First-principles data

| formula | space group | system | functional | d_min(Pd–As), q = +2 [Å] | d_min(Pd–As), q = 0 [Å] |
|---|---|---|---|---|---|
| alpha-As2Te3 | C2/m, #12 | interstitial Pd (Pd_i) | r2SCAN+rVV10 | 2.49 | 2.48 |